Simulation summary

Within r2SCAN+rVV10, CrGaS3 (Cmc21) is found to have a density of 3.764 g/cm³, a mean distance to the nearest neighbour of 2.285 Å, a lattice constant a of 3.596 Å, a lattice constant b of 18.27 Å, a lattice constant c of 5.855 Å and a mean distance from S to its 3 nearest neighbours of 2.358 Å.

Within r2SCAN, Rh11PdMo6Zr18 (P-31m, trigonal) is found to have a lattice constant a of 8.074 Å and a lattice constant c of 11.39 Å.